Computed values

Task: estimate the DD-PBE0 on HSE06 geometries result for the complex formed by an O-on-C substitution and a Si-on-C antisite defect in 4H-SiC (space group P63mc) (4H polytype, charge +1, spin 1/2, on the hexagonal site of C and the quasi-cubic site of C, about Cs symmetry, nucleus: C with 4 Si at 1.88 to 1.89 Å, 4.64 Å from the atom with the most spin) (remark: this charge is never the stable one).
Answer: isotropic ¹³C hyperfine coupling a 16.2 MHz, axial ¹³C hyperfine coupling b (A∥ = a + 2b) 1.42 MHz and net spin on the atom (in its Voronoi cell) 0.016 electrons